According to DFT (PBEsol), In4P3Sb [P-43m] has a K0 of 59 GPa. According to PET-OMAD-S (machine-learned potential), Ni3Pb2O2 [R-3m] has a K0 of 68 GPa. At the DFT (PBEsol) level, pyrite-type osmium diselenide shows a K0 of 182 GPa. According to MACE-MPA-0 (machine-learned potential), Au2InSn [P-6m2] has a K0 of 68 GPa. At the r2SCAN meta-GGA level, cubic antiperovskite AlLa3N shows a K0 of 69 GPa. According to DFT (PBEsol), Cu2As [No. 129] has a K0 of 127 GPa. According to DFT (PBEsol), Al2RhTi [No. 123] has a K0 of 157 GPa. At the PET-OMAD-S (machine-learned potential) level, rock-salt tantalum(IV) carbide [No. 225] (at 4 GPa) shows a K0 of 324 GPa. Experimentally, TaC (Fm-3m) at ambient pressure has a bulk modulus of 330 GPa.